DFT results

We ran DFT (r2SCAN) on MgO6RuSb in P42nm and found that its B/G ratio is 2.06, its longitudinal wave velocity is 7.38 km s⁻¹, its transverse speed of sound is 4.00 km s⁻¹, its average sound velocity is 4.47 km s⁻¹, its T_Debye is 598 K and its κ_min is 1.7 W/m·K. When Cu3InSe4 in I-42m is calculated with DFT (r2SCAN), the reflectivity for light of wavelength 450 nm is 18 %, the reflectivity for light of wavelength 550 nm is 12 %, the reflectivity for light of wavelength 633 nm is 3 % and the reflectivity for light of wavelength 650 nm is 5 %. When Ge2HfLi2Rh2Ti in P-4m2 is calculated with DFT (r2SCAN), the nearest-neighbour bond length d(Li–Ge) is 2.59 Å, the nearest-neighbour bond length d(Li–Ti) is 2.59 Å, the nearest-neighbour bond length d(Rh–Ge) is 2.61 Å, the nearest-neighbour bond length d(Ti–Rh) is 2.61 Å and the nearest-neighbour bond length d(Hf–Rh) is 2.67 Å. We ran r2SCAN + SOC on Br6RbScZn in P312 and found that its spin splitting ΔEVB is 14 meV, its valence-band spin-splitting constant is 0.06 eV Å and its magnitude of the conduction-band spin splitting is 0.00 meV. When AuBaCa2Sr in P4/mmm is calculated with DFT (r2SCAN), the density of states at the Fermi level is 0.73 per eV per atom. When PdRhSnZn in I-4m2 is calculated with DFT (r2SCAN) (remark: metallic, and in good metals electrons carry most of the heat), the B/G ratio is 4.36, the longitudinal wave velocity is 4.53 km s⁻¹, the transverse speed of sound is 1.90 km s⁻¹, the average sound velocity is 2.15 km s⁻¹, the T_Debye is 257 K and the κ_min is 0.75 W/m·K. When Al2Gd3 in P42/mnm is calculated with DFT (r2SCAN), the ρλ figure of merit along the worst transport axis is 47.5 ×10⁻¹⁶ Ω m² and the spin polarization P of the electric current is 47 %. When In3MgPt12 in P4/mmm is calculated with DFT (r2SCAN), the ρλ figure of merit along the worst transport axis is 14.6 ×10⁻¹⁶ Ω m².